Simulation summary

[r2SCAN+rVV10] t-HfO2 (101) slab in vacuum (P42/nmc, 6 cation layers), indexed on a 3.6 × 3.6 × 5.2 Å cell, bare, doped with 1 La for Hf and 1 interstitial H per 45 Å² cell, dopants in the second cation layer (remark: not checked against measurements; the doped film is only metastable): dissolution energy of hexagonal La2O3 together with H2O (displaced host cations form monoclinic HfO2) = -0.229 eV per La, vacuum-level offset of the doped film minus that of the undoped film (dopant-side face relative to the opposite face) = 0.09 eV